Calculated properties

## m-hafnium oxide, complex of nitrogen incorporated on the oxygen sublattice and an interstitial lithium atom, charge -1, spin 1/2, on the O site with 4 Hf at a mean 2.20 Å, about C1 symmetry, nucleus: Hf with 7 O at 2.05 to 2.24 Å, 3.41 Å from the atom with the most spin
PBEsol on HSE06 geometries results
remark: hardly checked against measurements for such a metal; this charge is never the stable one; the orbital term is left out, and may be large; the isotropic part lacks core polarization
isotropic component of the ¹⁷⁷Hf hyperfine tensor: 22.5 MHz
axial part (A∥ − A_iso)/2 of the ¹⁷⁷Hf hyperfine tensor: -1.16 MHz